Calculated properties

| formula | symmetry | system | functional | remark | result |
|---|---|---|---|---|---|
| strontium thioaluminate | Fddd | Al-site Si (SiAl), 32h site at (0.12, 0.26, 0.75) | r²SCAN with HSE06 band edges | further charges may be stable | spectral width of the emission at T = 300 K (h⁺ capture, initial q = -1) 0.74 eV |
| zinc(II) bromide | I4_1/acd | Zn-site In (InZn) | r²SCAN+rVV10 with HSE06 band edges | - | spectral width of the emission at T = 300 K (h⁺ capture, initial q = 0) 0.50 eV |
| CuZn2AlS4 | I-42m | missing S atom (VS) | r²SCAN with HSE06 band edges | - | luminescence band width at 300 K for capture of an electron by the defect with charge +2 0.59 eV |
| BaHf2O5 | C2/m | Ba-site K (KBa), crystallographic site 2a located at 0, 0, 0 | r²SCAN with HSE06 band edges | further charges may be stable | luminescence band width at 300 K for capture of an electron by the defect with charge 0 0.67 eV |
| Ba2LaSbO6 | R-3 | Ba vacancy | r²SCAN with HSE06 band edges | further charges may be stable | luminescence band width at 300 K for capture of an electron by the defect with charge -1 0.74 eV |
| RuSi4P4 | P1 | Si vacancy, site 1a at 0.84 0.97 0.69 | r²SCAN with HSE06 band edges | further charges may be stable | spectral width of the emission at T = 300 K (h⁺ capture, initial q = -1) 0.25 eV |
| wolframite indium orthoniobate | - | missing O atom (VO), Wyckoff site 4g, x = 0.24, y = 0.12, z = 0.6 | r²SCAN with HSE06 band edges | further charges may be stable | spectral width of the emission at T = 300 K (h⁺ capture, initial q = 0) 0.63 eV |
| cristobalite-like germanium(IV) selenide | I-42d | Ge-site As (AsGe) | DFT-HSE06 | - | luminescence band width at 300 K for capture of an electron by the defect with charge +1 0.40 eV |
| Ga3AlO6 | P-1 | Al vacancy | r²SCAN with HSE06 band edges | - | luminescence band width at 300 K for capture of an electron by the defect with charge -2 0.67 eV |
| zinc fluorotitanate | R-3 | Ti-site Ta (TaTi) | r²SCAN with HSE06 band edges | further charges may be stable; Its formation energy is below zero at every Fermi level, so either the crystal takes up this defect in bulk, or a competing phase that would limit it isn't listed | spectral width of the emission at T = 300 K (h⁺ capture, initial q = 0) 0.70 eV |
| AgGaSiS4 | I-4 | Ga on Ag's site | r²SCAN with HSE06 band edges | - | spectral width of the emission at T = 300 K (h⁺ capture, initial q = 0) 0.45 eV |
| ilmenite-type TiSnO3 | - | Sn-site Sb (SbSn) | r²SCAN+rVV10 with HSE06 band edges | further charges may be stable | spectral width of the emission at T = 300 K (h⁺ capture, initial q = 0) 0.54 eV |